Calculated properties

crystal  space group  case  theory  remark  ballistic Landauer conductance [G₀]  ballistic conductance per unit area [×10¹⁵ S/m²]  ballistic conductance per area normalized to the bulk value  electrical conductivity normalized to the bulk value for the same constant relaxation time
TaC  Fm-3m  free-standing [100] NW (diameter 1.01 nm), 32 atoms per repeat, as Ta16C16, 300 K, current along the wire  r2SCAN meta-GGA  not checked against measurements  9.93  0.964  1.02  0.706